Computed values

SnMgP2O8 [C2/m] (+0.5% biaxial strain parallel to (010)) was studied in HSE06+BSE, where its binding energy of the lowest direct exciton equals 0.718 eV and its refractive index at 589 nm with excitons equals 1.787.

C12H24N2Te2 [P-1] was studied in rVV10, where its shear modulus (Hill average) equals 3.84 GPa, its Young's modulus (Hill average) equals 10.32 GPa and its Poisson's ratio (Hill average) equals 0.344.

Cd5OTe4 [I-4m2] (-1.2% strain applied along the [001] axis) was studied in GW (G₀W₀@r2SCAN), where its theoretical band gap equals 1.32 eV.

Within EAM (force field), AlNiCu [P3m1] is found to have a volume of 13.0 Å³ per atom.

ReRb2F6 [P-3m1] (at the lattice parameters of K2ReF6) was studied in GGA-PBEsol, where its shear modulus (Hill average) equals 21.13 GPa, its Young's modulus (Hill average) equals 55.37 GPa, its elastic constant C11 equals 76.39 GPa, its elastic constant C12 equals 36.08 GPa, its elastic constant C13 equals 36.54 GPa and its elastic constant C33 equals 67.22 GPa.

Within PET-MAD-S 1.6 (machine-learned potential), SrNaSb [P63/mmc] is found to have a volume of 31.7 Å³ per atom.

Within LDA, zirconium(IV) selenide (ZrSe2) [R-3m] is found to have a shear modulus (Hill average) of 12.81 GPa, a Young's modulus (Hill average) of 34.27 GPa, an elastic constant C11 of 112.5 GPa, an elastic constant C12 of 23.64 GPa and an elastic constant C13 of 11.93 GPa.

Cu2RhTi [I4/mmm] was studied in BLYP, where its energy of formation equals -0.39 eV per atom.

Within GGA-PBEsol, BeNaSb [P4/nmm] (remark: doubtful: two programs disagree under PBEsol) is found to have a mean electron mass of 0.35 electron masses.

1T-TiSe2 [P-3m1] (at 0.5 GPa) was studied in r2SCAN+D3(BJ) (remark: doubtful), where its Poisson's ratio (Hill average) equals 0.223.

Within r²SCAN, InHf4C2Sb [P-6m2] (remark: doubtful: the average over energy may be far from the value at the Fermi level itself, and can even change the other way) is found to have a density of states within about 0.2 eV of the Fermi level of 0.323 states/eV per atom.

Within r²SCAN, Ga2CuRh2MnTi2 [P-4m2] is found to have an energy of formation of -0.60 eV per atom.